First-principles data

Within DD-PBE0 on HSE06 geometries, vanadium (V, which isn't a vacancy) on Al's site in alpha-Al2O3 (R-3c) (charge 0, spin 1, about C3 symmetry, nucleus: Al with 6 O at 1.85 to 1.99 Å, 2.69 Å from the atom with the most spin) (remark: the isotropic part lacks core polarization) is found to have an isotropic hyperfine parameter a for ²⁷Al of -0.93 MHz and a ²⁷Al anisotropic hyperfine constant b (A∥ = a + 2b) of 0.86 MHz.
Within PBEsol on HSE06 geometries, oxygen replacing nitrogen complexed with yttrium replacing aluminum (ON–YAl) in wurtzite AlN (No. 186) (charge 0, spin 1/2, about C1 symmetry, nucleus: Al with 4 N at 1.87 to 1.90 Å, 3.09 Å from the atom with the most spin) (remark: this charge is never the stable one; the isotropic part lacks core polarization) is found to have an isotropic hyperfine parameter a for ²⁷Al of 37.9 MHz and a ²⁷Al anisotropic hyperfine constant b (A∥ = a + 2b) of 1.15 MHz.